Calculated properties

Within PET-MAD-S 1.6 (machine-learned potential), HgPb<sub>2</sub>Sn<sub>3</sub>Te<sub>5</sub>Se (Cm) is found to have a shear modulus (Hill average) of 16.95 GPa, a Young's modulus (Hill average) of 43.98 GPa, a Poisson's ratio (Hill average) of 0.297, a longitudinal speed of sound in a polycrystal of 2.843 km/s, a transverse speed of sound in a polycrystal of 1.527 km/s and an elastic Debye temperature of 159.7 K.
Within PET-OMat-S (machine-learned potential), HfIr<sub>5</sub>Sn<sub>4</sub> (P4/mmm) is found to have a shear modulus (Hill average) of 23.61 GPa, a Young's modulus (Hill average) of 67.65 GPa, an elastic constant C11 of 213.3 GPa, an elastic constant C12 of 127.5 GPa, an elastic constant C13 of 144.5 GPa and an elastic constant C33 of 255.1 GPa.
Within PET-OMat-S (machine-learned potential), GdCoGe<sub>3</sub> (I4mm) is found to have a shear modulus (Hill average) of 39.85 GPa, a Young's modulus (Hill average) of 105.0 GPa, an elastic constant C11 of 149.6 GPa, an elastic constant C12 of 74.91 GPa, an elastic constant C13 of 64.35 GPa and an elastic constant C33 of 158.1 GPa.
Within PBEsol, Sr<sub>3</sub>SiH<sub>2</sub> (Cmcm) is found to have a shear modulus (Hill average) of 19.72 GPa, a Young's modulus (Hill average) of 48.72 GPa, a Poisson's ratio (Hill average) of 0.235, a longitudinal speed of sound in a polycrystal of 4.142 km/s and a transverse speed of sound in a polycrystal of 2.437 km/s.
Within MACE-MPA-0 (machine-learned potential), Zn4O3S (I-42m) is found to have a shear modulus (Hill average) of 30.91 GPa, a Young's modulus (Hill average) of 83.79 GPa, an elastic constant C11 of 123.6 GPa, an elastic constant C12 of 87.08 GPa, an elastic constant C13 of 84.97 GPa and an elastic constant C33 of 110.1 GPa.
BaCu<sub>2</sub>Ga<sub>5</sub> (Immm) was studied in SevenNet-0 (machine-learned potential), where its shear modulus (Hill average) equals 17.03 GPa, its Young's modulus (Hill average) equals 46.65 GPa, its Poisson's ratio (Hill average) equals 0.370, its longitudinal speed of sound in a polycrystal equals 3.523 km/s, its transverse speed of sound in a polycrystal equals 1.602 km/s and its elastic Debye temperature equals 200.9 K.
CrFe<sub>5</sub>Al<sub>4</sub> (P4/mmm) was studied in MACE-MPA-0 (machine-learned potential), where its shear modulus (Hill average) equals 94.44 GPa, its Young's modulus (Hill average) equals 231.6 GPa, its elastic constant C11 equals 216.8 GPa, its elastic constant C12 equals 103.9 GPa, its elastic constant C13 equals 104.8 GPa and its elastic constant C33 equals 207.8 GPa.
As<sub>4</sub>SO<sub>7</sub> (P-1) was studied in MACE-MPA-0+D3(BJ) (machine-learned potential), where its shear modulus (Hill average) equals 8.16 GPa, its Young's modulus (Hill average) equals 20.71 GPa and its Poisson's ratio (Hill average) equals 0.268.
Ba<sub>2</sub>Pt<sub>2</sub>Pd<sub>2</sub>P<sub>3</sub> (I-4m2) was studied in PET-MAD-S 1.6 (machine-learned potential), where its shear modulus (Hill average) equals 42.58 GPa, its Young's modulus (Hill average) equals 112.2 GPa, its elastic constant C11 equals 160.2 GPa, its elastic constant C12 equals 71.74 GPa, its elastic constant C13 equals 74.85 GPa and its elastic constant C33 equals 162.4 GPa.
Within PET-OMAD-S (machine-learned potential), Ga<sub>2</sub>Al<sub>5</sub>As<sub>4</sub>Bi<sub>3</sub> (R3m) (at the lattice parameters of Ga<sub>2</sub>Al<sub>5</sub>P<sub>4</sub>Bi<sub>3</sub>) is found to have a shear modulus (Hill average) of 23.76 GPa, a Young's modulus (Hill average) of 64.09 GPa, an elastic constant C11 of 104.7 GPa, an elastic constant C12 of 54.68 GPa, an elastic constant C13 of 48.23 GPa and an elastic constant C33 of 125.5 GPa.
Within SevenNet-0 (machine-learned potential), TaNi7 (Fm-3m) is found to have a shear modulus (Hill average) of 59.14 GPa, a Young's modulus (Hill average) of 162.2 GPa, an elastic constant C11 of 252.6 GPa, an elastic constant C12 of 189.5 GPa, an elastic constant C44 of 89.99 GPa and a Poisson's ratio (Hill average) of 0.372.
ZrSn<sub>3</sub>S<sub>7</sub>Se (R3m) was studied in MACE-MPA-0 (machine-learned potential), where its shear modulus (Hill average) equals 21.91 GPa, its Young's modulus (Hill average) equals 54.43 GPa, its elastic constant C11 equals 71.79 GPa, its elastic constant C12 equals 21.84 GPa, its elastic constant C13 equals 14.94 GPa and its elastic constant C33 equals 69.82 GPa.